Calculated properties

formula, symmetry, method, remark, result
Zn2GeSiBiSb3, P1, PBEsol, -, energy of formation 0.09 eV per atom
SnGe2Pb2, Cm, LDA, -, calculated band gap 0.00 eV
HfTiAu2, P4mm, PBEsol, -, elastic Debye temperature 280.8 K
RhPdZnAl, P4mm, LDA, -, energy of formation -0.79 eV per atom
B4P2AsSb, Amm2, PBEsol, -, volume 13.5 Å³ per atom
CsNaCdO2, C2/m, PBEsol, -, volume 18.6 Å³ per atom
Ag5Si, P-62m, SevenNet-l3i5 (machine-learned potential), -, energy of formation 0.10 eV per atom
half-Heusler TiPtGe, -, r²SCAN+D3(BJ)-ATM, -, static permittivity 22.2
CuAl6Si2, P-62m, MACE-MPA-0 (machine-learned potential), -, shear modulus (Hill average) 23.42 GPa; Young's modulus (Hill average) 64.54 GPa; elastic constant C11 124.7 GPa; elastic constant C12 79.15 GPa; elastic constant C13 65.55 GPa; elastic constant C33 124.6 GPa
MgZr4InC2, P-6m2, r²SCAN+rVV10, -, density of states within about 0.2 eV of the Fermi level 0.542 states/eV per atom
Hf2TiSe3Te3, P3m1, rVV10, -, volume 27.5 Å³ per atom
MnFe7, Fm-3m, PBEsol, doubtful, volume 10.3 Å³ per atom